Simulation summary

ωB97M-V/SMD//B3LYP-D4 gives the aqueous InCl2(H2O)-OIn(OH)2(H2O) + HF2⁻ reaction (In–O cleavage, In2O3 cluster model) (3 additional explicit water molecules, 1 M etchant, alternative to the lowest pathway found, incoming group binds to the metal first) (remark: this method missed its lab check; the metal has fewer neighbors than in many solids, so may react far more easily than its film; the metal may hold too few waters; ωB97M-V's barriers on metals are below measured ones; forms with a further bridge, which can be much lower, were left out) a Gibbs free energy of activation ΔG‡ at 25 °C for the greatest climb from the reactants or any previously reached minimum of 47.7 kJ/mol.
RPBE on r2SCAN geometries predicts that one impact of a neutral 5 eV H atom on bare TiN(100) (incident along the normal, aimed at a point 0.1 Å from the highest Ti atom, on a line that passes 0.10 Å from Ti 0.2 Å below the top and 0.10 Å from N 2.2 Å below the top, slab at 0 K, at the moment of the greatest force on the projectile) (remark: not checked against measurements; one trajectory, not a mean; leaves out the loss to the electrons, which may be larger) has a PE vs. resting slab + distant projectile of 5.17 eV.
r2SCAN predicts that Pd diffusing by the vacancy mechanism in titanium carbide [Fm-3m] (C-site substitutional–vacancy pair, vacancy also on the C site) (remark: not checked against measurements) has a solute–vacancy binding enthalpy at 0 K (positive when the pair is bound) of 0.11 eV.
r2SCAN+rVV10 gives the reaction Cd(HCOO)* + F* → Cd vacancy + CdF(HCOO)(g) at a top Cd atom (originally bonded to 7 F) on CdF2(111) (1.50 nm² cell) (remark: not checked against measurements; a state may be metastable) an etch product desorption energy of 4.69 eV.